According to DFT (PBEsol), Ga2O5Zn2 in R3m, No. 160 has a calculated smallest direct gap of 1.117 eV.
According to r2SCAN meta-GGA, Ge4Si3Sn5 in Cm, No. 8 has a density of states within about 0.4 eV of the Fermi level of 0.121 states/eV per atom.